DFT results

formula  case  theory  remark  result
V3Sn on zinc oxide (10-10)  -  r²SCAN  -  interface energy per unit area -0.18 J/m2
Cu2As4S3Cl2 homobilayer  -  r2SCAN+rVV10  this method failed a lab check: normal stiffness  normal traction–separation stiffness 63.6 GPa/nm
Be incorporated on Ga or In sites at the In0.5Ga0.5P/GaAs(001) heterojunction interface  1.56 x 10^14 cm^-2  r²SCAN  -  relative energy (Ga site in bulk-like GaAs vs. main interface site) 0.02 eV; energy on the Ga site in the eighth atomic layer of GaAs relative to the main interface site 0.02 eV; energy on the Ga site in the fourth atomic layer of GaAs relative to the main interface site 0.01 eV; energy for Ga-site substitution in the second GaAs atomic layer with respect to the main interfacial site 0.00 eV; ΔE vs. main interface site (Ga site, In0.5Ga0.5P atomic layer 1) 0.02 eV; relative energy (In site in bulk-like In0.5Ga0.5P vs. main interface site) 0.26 eV
CuAlP2Se6 homobilayer  -  r2SCAN+rVV10  -  normal traction–separation stiffness 54.7 GPa/nm; shear stiffness 13.6 GPa/nm; z_min(upper-layer nuclei) − z_max(lower-layer nuclei) 3.335 Å
amorphous zirconia on single-layer molybdenum ditelluride  -  dielectric-dependent PBE0  a learned potential made the glass; this method failed its lab check  calculated Eg,ins 5.448 eV
magnesium fluoride (110) contacted by V3Sb(100)  -  r2SCAN+rVV10 with HSE06 band edges  this method failed a lab check: a barrier's change between two metals on one substrate  electron barrier height 2.20 eV; hole barrier height 7.43 eV
AlB2-type yttrium disilicide (11-20) on gallium(001)  -  r2SCAN+rVV10  -  ideal work of separation 1.30 J/m2; shortest nearest-neighbour distance across the interface 2.52 Å; ΔΦ (film relative to the substrate) -0.41 eV
zirconium silicate (110) contacted by cobalt monogermanide (110)  -  r2SCAN+rVV10 with HSE06 band edges  this method failed a lab check: a barrier's change between two metals on one substrate  electron barrier height 1.92 eV; hole barrier height 4.57 eV